Calculations on trinickel silicide (I4/mmm) with HISS yield a calculated band gap of 0.00 eV. As measured, Ni3Si (Pm-3m) has a band gap of 0 eV (metallic, no gap).
Calculations on SnSiO4 (Cmmm) (biaxially strained by -3% in the (001) plane) with QSGW yield a calculated band gap of 6.21 eV.
Calculations on strontium cadmium oxide (SrCd2O3) (Immm) (lattice parameters set to SrZn2O3 values) with DD-r2SCANH yield a calculated band gap of 2.20 eV.
Calculations on barium digermanide (P-3m1) with hybrid DFT (HSE06) yield a calculated band gap of 0.00 eV. Experiment gives BaGe2 (orthorhombic, Pnma) a band gap of 1.0 eV.